With r2SCAN+rVV10, we obtain for the reaction Si3H8(g) → SiH(SiH3)2* + H* (dissociative adsorption) at the two atoms of one dimer (bare Ge and bare Ge) on clean Si(001)-(2×1) surface (surface supercell of 2.36 nm²) a d_Si-Ge (new bond, final state) of 2.39 Å and a d_H-Ge (new bond, final state) of 1.54 Å.